Computed values

Ge(111), with one F on each top Ge atom, etch step (*Ge)2GeF2 + HCl(g) → (*Ge)GeClF2 + *GeH (HCl breaking the Ge-Ge back bond; once the site has reacted with 1 F2), 1.25 nm² cell
functional: transition-state theory on RPBE//r2SCAN+rVV10
remark: r2SCAN+rVV10 missed its lab check on barriers; an adsorbed atom starts beneath the surface; other bonds change too
log10 of the reaction rate per free site (s⁻¹) from the gas at 1 Torr and 25 °C: -14.3
log10 of the reaction rate per free site (s⁻¹) from the gas at 1 Torr and 250 °C: -6.6
log10 of the reaction rate per free site (s⁻¹) from the gas at 1 Torr and 600 °C: -2.4

α-cristobalite SiO2(101) with a single-silanol surface concentration of 4.9 × 10¹⁴ cm⁻², reaction O-GaEt2* + H2 → O-GaHEt* + C2H6 (co-reactant's ligand exchange; following O-H* + GaEt3 → O-GaEt2* + C2H6; the grafted Ga is bonded to one O and one OH of the surface), in-plane supercell area of 1.63 nm²
functional: transition-state theory on r2SCAN+rVV10
remark: this method missed its lab check on barriers
log10 of the reaction rate per free site (s⁻¹) from the gas phase at 1 Torr and 100 °C: -19.5
log10 of the reaction rate per free site (s⁻¹) from the gas phase at 1 Torr and 200 °C: -14.4
log10 of the reaction rate per free site (s⁻¹) from the gas phase at 1 Torr and 300 °C: -11.1
log10 of the reaction rate per free site (s⁻¹) from the gas phase at 1 Torr and 400 °C: -8.8